| Compound | Space group | System | Method | Work function [eV] |
|---|---|---|---|---|
| tetragonal copper indium selenide Cu3InSe4 | No. 121 | (100) slab, 14.0 Å thick layer | HSE06 hybrid DFT | 5.3 |
| Y4ZnAl3 | P4/mmm | (110) surface, 10.0 Å film | DFT (PBEsol) | 3.4 |